First-principles data

Q: What does r²SCAN+rVV10 give for a loss peak (mostly the Si-H stretch of SiH bonded to three Si) in the infrared difference spectrum (after less before, reacting groups only, field normal to the surface, 20 cm-1 line width) of the step SnCl4(g) → SnCl3* + Cl* (at two bonded surface atoms (bare Si and bare Si)) on H-terminated Si(110) (apart from the reaction site) (1.3 nm² surface cell) (remark: the product may have lower forms)?
A: The harmonic wavenumber is 2143 cm-1.

Task: estimate the DFT (r2SCAN) result for an O atom (bonded to 1 In, 1 Ga and 2 Zn; 2.73 Å from the defect) at an O vacancy holding two H (charge +2; as one H on metal and a hydroxyl; the missing O was bonded to 1 In, 1 Ga and 2 Zn; nearest metals Ga at 1.9 Å, Zn at 2.0 Å, In at 2.6 Å, Ga at 3.3 Å and Zn at 3.5 Å) in amorphous In-Ga-Zn oxide (In:Ga:Zn = 1:1:4) (remark: not checked against measurements; a learned potential made the glass; the structure isn't a minimum in HSE06; without the cell's charged background, about 0.2 eV higher per unit of positive charge; with the core hole its sign may differ).
Answer: initial-state O 1s binding-energy shift (relative to its element's mean in the defect-free film) 0.70 eV and initial-state O 1s binding-energy shift (relative to the same atom without the defect) 0.41 eV

Task: estimate the DFT (r2SCAN) result for interstitial H in non-crystalline In2O3 (charge -1, as a hydroxyl whose O is bonded to In at 2.34 Å, In at 2.37 Å, In at 2.38 Å, In at 2.48 Å, with the next O 1.76 Å from H) (remark: a learned potential made the glass; this method's wavenumbers just missed their lab check).
Answer: harmonic O-H stretch wavenumber 3365 cm-1, O-H bond length 0.983 Å and Bader charge of H 0.60 e

Task: estimate the DFT (r2SCAN) result for InGaZnO4 in the R3m structure with 25% Ge occupancy of the Zn positions (dopant density 3.1×10²¹ cm⁻³) (crystalline, Ga and Zn in distinct layers, ordered neutral dopants, lattice constants fixed at pristine r2SCAN values, dopant site symmetry m, SOC neglected) (remark: not checked against measurements; the host is distorted throughout the cell).
Answer: band velocity relative to the undoped band's (corrected for the array's band folding, conduction band, at the level that one electron per dopant would reach) 0.89, spectral weight kept by the unfolded band (conduction band, at the level that one electron per dopant would reach) 69 %, share of the band on Ge (conduction band, at the level that one electron per dopant would reach) 4.9 % and share of the band on the replaced atom before doping (conduction band, at the level that one electron per dopant would reach) 1.9 %

Task: estimate the PBE0-D3(BJ) on r²SCAN+rVV10 geometries result for the reaction Si-C + CH3OH → Si-OCH3 + H-C of one molecule with one Si-C bond in amorphous SiC:H dielectric whose H atomic fraction is 42% (represented by Si40C44H60) (single Si–C bond (1.91 Å) selected for a low-lying transition state, with the Si under attack coordinated by 1 H + 3 C and the leaving C coordinated by 1 H + 3 Si, angles to the bond 101°, 103° and 131°) (remark: the same calculation in r2SCAN+rVV10 missed its lab check on reaction energies; the glass is a bond-switching model).
Answer: reaction energy (from the free gas and the empty glass, negative if favourable) -1.29 eV

Task: estimate the HSE06 on r²SCAN geometries result for a Zn atom (bonded to 4 O; 3.54 Å from the defect) at an O vacancy (charge +2; the missing O was bonded to 1 Ga and 3 Zn; nearest metals Zn at 2.3 Å, Zn at 2.4 Å, Zn at 2.6 Å, Ga at 3.0 Å and Zn at 3.4 Å) in amorphous 2:1:3 indium-gallium-zinc oxide (remark: such values missed their lab check; a learned potential made the glass).
Answer: quadrupole coupling C_Q of ⁶⁷Zn 20.3 MHz

Task: estimate the LAK on r²SCAN geometries result for an O atom (bonded to 1 In and 2 Ga; to 2 In and 1 Ga without the defect; 2.36 Å from the defect) at an O vacancy (charge +2; the missing O was bonded to 2 In and 1 Ga; nearest metals In at 2.3 Å, Ga at 2.3 Å, In at 2.4 Å, Ga at 3.2 Å and In at 3.4 Å) in amorphous In-Ga oxide (In:Ga = 3:1) (remark: such values missed their lab check; a learned potential made the glass; includes a lasting rearrangement of the glass).
Answer: quadrupole coupling C_Q of ¹⁷O 5.31 MHz

Q: What does DFT (r2SCAN) give for an O atom (bonded to 1 In, 1 Ga and 2 Zn; 2.76 Å from the defect) at two interstitial H from a split H2 (charge 0; as one H on metal and a hydroxyl; the metals nearest to either H are Zn at 1.6 Å, Zn at 2.5 Å, In at 2.6 Å, In at 2.6 Å and In at 2.8 Å) in amorphous In-Ga-Zn oxide (In:Ga:Zn = 1:1:2) (remark: such values missed their lab check; a learned potential made the glass)?
A: The quadrupole coupling C_Q of ¹⁷O is -2.75 MHz and the field-gradient asymmetry η is 0.89.

Task: estimate the RPBE + harmonic transition-state theory on rescaled r²SCAN geometries and vibrations result for B migration by the interstitial mechanism in VSi2 (space group P6222) (in the slowest direction, within the (001) plane) (remark: not checked against measurements; most of the impurity would be trapped at vacancies, so a measured diffusivity would be lower; reaching this path from the most stable site may cost more).
Answer: log10 of the diffusivity in m²/s (100 °C) -35.1, log10 of the diffusivity in m²/s (400 °C) -22.1, log10 of the diffusivity in m²/s (800 °C) -16.1, activation energy of diffusion (Arrhenius slope at 400 °C) 2.16 eV and log10 of the diffusion prefactor D0 in m²/s (400 °C) -5.9

Q: What does RPBE-D3//r²SCAN+rVV10 give for GaEt3 adsorbed on amorphous HfO2 with 6.7 F per nm² (intact molecule, surface coverage 0.84 nm^-2) (remark: not checked against measurements; one small patch, and a learned potential made the glass; the surface is metastable, as it has a lower form)?
A: The adsorption energy (negative if bound) is -1.15 eV.

Q: What does HSE06 on r²SCAN geometries give for a Zn atom (bonded to 4 O; 3.78 Å from the defect) at interstitial H (charge -1; as a hydroxyl; nearest metals Zn at 2.4 Å, Zn at 2.4 Å, In at 2.6 Å, Zn at 2.7 Å and In at 2.9 Å) in indium zinc oxide (amorphous, 1 In per 5 Zn) (remark: such values missed their lab check; a learned potential made the glass; it may ionize in a larger cell; metals trap two of the electrons, and in HSE06 such forms are almost never as stable as charge +1)?
A: The quadrupole coupling C_Q of ⁶⁷Zn is 12.6 MHz.

Q: What does DFT (r2SCAN) give for C_In at the In core of the 30° Shockley partial dislocation in InP (space group F-43m, No. 216) (Burgers vector 1/6⟨112⟩, line along ⟨110⟩, glide plane (111), core structure: glide set, with its core atoms paired along the line, one defect per 16.7 Å of line) (remark: this method missed its lab check in Si)?
A: The binding energy to the dislocation (positive if they attract, charge 0) is 1.50 eV.